BaSrSn₂Se₄ in P2/m, no. 10, phosphorus replacing selenium (PSe) (next to 1 Ba, 3 Sn and 2 Sr), 1 of 16 replaced / LDA (remark: doubtful: it includes the strain energy of another functional's geometry) / energy of substitution 2.11 eV
WHg₂TlF₆ in Immm, no. 71, chlorine replacing fluorine (ClF) (site 1 of 2), 1 of 18 replaced / HSE06 / DOS within ~0.4 eV of E_F 0.310 states/eV per atom
sodium hexachlorozirconate in R3̄, no. 148, isolated sheet, thickness 1 layer / LDA (remark: doubtful) / m_h* (harmonic average over directions) 5.491 mₑ
Ir2NiCu2Al3 in Cmm2, neutral N interstitial, 32-atom cell / r2SCAN / maximum change in position of a host atom 0.206 Å